crystal, symmetry, case, method, remark, result
α-Ti, P63/mmc, +1.2% biaxial strain in the (10-10) plane, DFT (r2SCAN), -, "DOS within ~0.2 eV of EF 0.967 states/eV per atom; average Fermi velocity 3.016 10⁵ m/s; strain energy 3.348 meV atom⁻¹; average in-plane normal stress (+ tensile, − compressive) 2.368 GPa"
Zr3S4Te2, P-3m1, -0.5% biaxial strain in the (0001) plane, r²SCAN+rVV10, without LO-TO splitting, highest-frequency Γ mode without LO–TO splitting 326 cm^-1
Cd2Hg3S5, No. 160, -, Stillinger-Weber (force field), -, cell volume per atom 25.0 Å³/atom
LaPd4Al3, No. 166, -, hybrid DFT (HSE06), -, stiffness matrix element C33 151.1 GPa; stiffness matrix element C44 39.50 GPa; Poisson's ratio (Voigt–Reuss–Hill average) 0.321; longitudinal sound velocity vl (polycrystalline) 4.749 km/s; polycrystalline transverse sound velocity 2.436 km/s; elastic-constant Debye temperature TD 311.6 K